ZnO, (10-10) thin film, thickness: approx. 11 Å by DFT (PBE) -> electron affinity 4.93 eV
CuP2 (P21/c), (001) surface, 13.7 Å film by DFT-LDA -> electron affinity 5.36 eV